hybrid DFT (HSE06) predicts that Sc substituting for Sr (site 3 of 4) in Sr7Ca3 [C2/m] (14.3% Sc) has a DOS near EF (about ±0.4 eV) of 1.067 states/eV per atom. HSE06+D3(BJ) gives a neutral tin vacancy defect (Vac_Sn) (site 2 of 2) in trigonal Sn4ZrSe10 [P-3m1] (supercell size: 45 atoms, reference: pure elements) (remark: doubtful: it includes the strain energy of another functional's geometry) a formation enthalpy of 5.59 eV. hybrid DFT (HSE06) gives the (100) surface of NbPt3 [Pmmn] (4.6 Å film) a computed bandgap of 0.00 eV. MACE-MPA-0 (machine-learned potential) gives neutral tin on the lanthanum site (Sn_La) (next to 1 P, 2 Sn and 3 Te) in monoclinic SnLa4PTe2 [P2/m] (supercell size: 32 atoms, reference: pure elements) a formation enthalpy of 2.59 eV. DFT-PBEsol gives the (11-20) surface of RbCdIrCl6 [P312] (6.5 Å film) an EA of 5.31 eV. DFT-PBEsol predicts that a neutral Br interstitial in Ba4PtPdBr2 [P2/m] (32-atom cell) has a DOS near EF (about ±0.4 eV) of 0.486 states/eV per atom. r2SCAN+D3(BJ) gives tetragonal CuSc4Mg3 (110) [P4/mmm] (film thickness 11.5 Å) a DOS near EF (about ±0.2 eV) of 1.161 states/eV per atom. DFT (r2SCAN) predicts that a neutral aluminum vacancy defect (Vac_Al) in hexagonal Al3CoTa2 [P63/mmc] (supercell of 36 atoms) has an average outward displacement of the defect's nearest neighbors of -0.118 angstrom and a maximum host-atom displacement Δr_max of 0.179 angstrom. DFT-PBEsol predicts that tetragonal BaLi2As2 [I4/mmm] has a cell volume per atom of 21.6 Å³ per atom. MACE-MPA-0 (machine-learned potential) gives tetragonal NiBaSi [P4/nmm] an E_f of -0.47 eV/atom. hybrid DFT (HSE06) gives Pd3PtIn4 [Im-3m] a computed bandgap of 0.00 eV. PBE0 predicts that monoclinic Au2NaKCs2As2 [Pm] has a computed bandgap of 2.06 eV.